Computed values

Task: estimate the r2SCAN meta-GGA result for the recoil ejection of Ge from the surface of fluorinated rutile GeO2(110), with 5.6 terminal F and 5.6 bridging F per nm² (kick along the outward normal to the Ge atom, which has 4 Ge-O and 2 Ge-F bonds to the surface and lies 1.96 Å below the highest atom, 1.07 nm² cell at 0 K).
Answer: mean Ge–O anchoring bond length, pre-kick 1.86 Å, mean Ge–F anchoring bond length, pre-kick 1.92 Å, pre-recoil Bader charge QB of the Ge that receives the kick 2.46 e, pre-recoil average Bader net charge of the fluorine atoms bonded to it -0.66 e and pre-recoil average Bader net charge of the oxygen atoms bonded to it -1.20 e